Computed values

the reaction N2H4* → NH2NH* + H* on Ru(0001) precovered with 5.9 C2H5 per nm² (1.02 nm² cell) was studied in harmonic transition-state theory on r2SCAN+rVV10//rev-vdW-DF2 (remark: the same calculation in rev-vdW-DF2 missed its lab check on clean surfaces' barriers; any barrier to entering the layer is left out), where its log10 of the reaction probability per collision from the gas (300 °C, if the layer doesn't block it) equals -2.7.

the surface reaction N2H4(ads) → 2 NH2(ads) on Mo(321) with N(CH3)2 preadsorbed at a coverage of 3.6 nm⁻² (surface cell area 1.11 nm²) was studied in harmonic transition-state theory on RPBE//rev-vdW-DF2 (remark: any barrier to entering the layer is left out), where its log10 of the reaction probability per collision from the gas (300 °C, if the layer doesn't block it) equals -7.8.

Within harmonic transition-state theory on optB88-vdW//rev-vdW-DF2, the transfer of one hydrogen atom from CH3OH* to the surface, leaving CH3O*, on Rh(211) initially covered with 1.7 EtCp groups/nm² (surface cell area 1.78 nm²) (remark: the same calculation in rev-vdW-DF2 missed its lab check on clean surfaces' barriers; any barrier to entering the layer is left out) is found to have a log10 of the reaction probability per collision from the gas (300 °C, if the layer doesn't block it) of -0.5.